First-principles data

| Formula | Space group | Case | Functional | Mean transverse strain ε_trans [%] |
|---|---|---|---|---|
| Sr2RhCdN | P4/mmm | -2% uniaxial strain along [001] | r2SCAN | 0.688 |